| crystal | case | theory | remark | result |
|---|---|---|---|---|
| ZrCl₄ adsorbed on hydroxylated m-HfO₂(001), 7.6 bridging OH nm⁻² | coverage 0.95 per nm², intact | r2SCAN+rVV10 | - | distortion energy of the surface on adsorption 1.94 eV; E_def(adsorbate) 2.46 eV; interaction energy between the distorted adsorbate and distorted surface -7.27 eV; nonlocal dispersion contribution to the adsorption energy -0.65 eV; change in zero-point energy upon adsorption 0.04 eV; highest-frequency harmonic mode of the adsorbate 388 cm-1 |
| pyrrole adsorbed on bare α-Al2O3(0001) | coverage 0.73 per nm², intact | r2SCAN+rVV10 | - | distortion energy of the surface on adsorption 0.53 eV; E_def(adsorbate) 0.11 eV; interaction energy between the distorted adsorbate and distorted surface -2.03 eV; nonlocal dispersion contribution to the adsorption energy -0.35 eV |
| HfI₄ on bare TiO₂ anatase (101) | coverage 0.86 per nm², intact | r2SCAN+rVV10 | - | distortion energy of the surface on adsorption 2.15 eV; E_def(adsorbate) 3.08 eV; interaction energy between the distorted adsorbate and distorted surface -7.74 eV; nonlocal dispersion contribution to the adsorption energy -0.85 eV; change in zero-point energy upon adsorption 0.03 eV; highest-frequency harmonic mode of the adsorbate 172 cm-1 |
| RuCp2 adsorbed on α-cristobalite SiO2(101) with 4.9 F per nm² | coverage 0.61 per nm², intact | r2SCAN+rVV10 | - | distortion energy of the surface on adsorption 0.01 eV; E_def(adsorbate) 0.00 eV; interaction energy between the distorted adsorbate and distorted surface -0.48 eV; nonlocal dispersion contribution to the adsorption energy -0.36 eV |
| ZrCl₄ adsorbate on Si(111) with a complete Si–CH₃ termination layer | coverage 0.87 per nm², intact | r2SCAN+rVV10 | - | distortion energy of the surface on adsorption 0.00 eV; E_def(adsorbate) 0.01 eV; interaction energy between the distorted adsorbate and distorted surface -0.40 eV; nonlocal dispersion contribution to the adsorption energy -0.27 eV; change in zero-point energy upon adsorption 0.01 eV; highest-frequency harmonic mode of the adsorbate 422 cm-1 |
| N₂H₄ adsorbed on NH₂/NH₃-terminated AlN(0001), 3 NH₂ and 1 NH₃ per 4 top Al atoms | coverage 1.00 per nm², intact | r2SCAN+rVV10 | the slab has an unscreened polarization field | distortion energy of the surface on adsorption 0.06 eV; E_def(adsorbate) 0.00 eV; interaction energy between the distorted adsorbate and distorted surface -0.45 eV; nonlocal dispersion contribution to the adsorption energy -0.14 eV; change in zero-point energy upon adsorption 0.04 eV; highest-frequency harmonic mode of the adsorbate 3539 cm-1 |
| H₂ on NH-terminated θ-TaN(0001), a complete NH layer occupying the next N sites | coverage 1.12 per nm², intact | r2SCAN+rVV10 | an idealized termination | distortion energy of the surface on adsorption 0.00 eV; E_def(adsorbate) 0.00 eV; interaction energy between the distorted adsorbate and distorted surface -0.06 eV; nonlocal dispersion contribution to the adsorption energy -0.04 eV; change in zero-point energy upon adsorption 0.05 eV; highest-frequency harmonic mode of the adsorbate 4374 cm-1 |
| clean C54-TiSi₂(001) with adsorbed SiH₃(NiPr₂) | coverage 0.64 per nm², intact | r2SCAN+rVV10 | the thin slab distorts; the surface is metastable, as it has a lower form; a bond of the surface opens | distortion energy of the surface on adsorption 0.35 eV; E_def(adsorbate) 1.91 eV; interaction energy between the distorted adsorbate and distorted surface -3.80 eV; nonlocal dispersion contribution to the adsorption energy -0.57 eV |
| SiMe2Cl2 adsorbed on bare Cu(111) | coverage 1.14 per nm², intact | r2SCAN+rVV10 | at best metastable, as a reacted form is lower in r2SCAN+rVV10 | distortion energy of the surface on adsorption 0.01 eV; E_def(adsorbate) 0.01 eV; interaction energy between the distorted adsorbate and distorted surface -0.57 eV; nonlocal dispersion contribution to the adsorption energy -0.41 eV |
| CF₂ adsorbed on the clean W(110) surface | coverage 0.88 per nm², intact | r2SCAN+rVV10 | at best metastable, as a reacted form is lower in r2SCAN+rVV10 | distortion energy of the surface on adsorption 0.12 eV; E_def(adsorbate) 0.40 eV; interaction energy between the distorted adsorbate and distorted surface -3.31 eV; nonlocal dispersion contribution to the adsorption energy -0.26 eV; change in zero-point energy upon adsorption 0.03 eV; highest-frequency harmonic mode of the adsorbate 903 cm-1 |
| WF₆ on the Ge(100)-(2×1):H surface, one H on every dimer atom | coverage 0.78 per nm², intact | r2SCAN+rVV10 | the gap nearly closes, so it's sensitive to the cell and method | distortion energy of the surface on adsorption 0.00 eV; E_def(adsorbate) 0.01 eV; interaction energy between the distorted adsorbate and distorted surface -0.36 eV; nonlocal dispersion contribution to the adsorption energy -0.24 eV |
| trisilylamine adsorbed on TiN(111), with a full layer of O in the places of the next N, and H on one O in three | coverage 1.08 per nm², intact | r2SCAN+rVV10 | an idealized termination | distortion energy of the surface on adsorption 0.02 eV; E_def(adsorbate) 0.11 eV; interaction energy between the distorted adsorbate and distorted surface -0.80 eV; nonlocal dispersion contribution to the adsorption energy -0.43 eV |
| SiH3(NMe2) adsorbed on hydroxylated rutile SnO2(110), with 4.7 terminal OH and 4.7 bridging OH per nm² | coverage 0.78 per nm², intact | r2SCAN+rVV10 | - | distortion energy of the surface on adsorption 0.68 eV; E_def(adsorbate) 0.10 eV; interaction energy between the distorted adsorbate and distorted surface -1.44 eV; nonlocal dispersion contribution to the adsorption energy -0.33 eV |
| Ru(EtCp)2 adsorbed on bare β-Mo2N(001) | coverage 0.69 per nm², intact | r2SCAN+rVV10 | partly dissociated, with a bond stretched by over 18%; the surface is metastable, as it has a lower form | distortion energy of the surface on adsorption 0.67 eV; E_def(adsorbate) 6.08 eV; interaction energy between the distorted adsorbate and distorted surface -9.13 eV; nonlocal dispersion contribution to the adsorption energy -1.35 eV |
| atomic Cl adsorbed on bare tetragonal W2N(001), of the β-Mo2N type | coverage 0.68 per nm² | r2SCAN+rVV10 | the surface is metastable, as it has a lower form | distortion energy of the surface on adsorption 0.13 eV; interaction energy between the distorted adsorbate and distorted surface -4.69 eV; nonlocal dispersion contribution to the adsorption energy -0.17 eV; change in zero-point energy upon adsorption 0.03 eV; highest-frequency harmonic mode of the adsorbate 250 cm-1 |
| HfI₄ on H-covered Ru(0001) (θ_H = 1 ML, fcc hollows) | coverage 0.99 per nm², intact | r2SCAN+rVV10 | - | distortion energy of the surface on adsorption 0.00 eV; E_def(adsorbate) 0.00 eV; interaction energy between the distorted adsorbate and distorted surface -0.71 eV; nonlocal dispersion contribution to the adsorption energy -0.58 eV; change in zero-point energy upon adsorption 0.00 eV; highest-frequency harmonic mode of the adsorbate 218 cm-1 |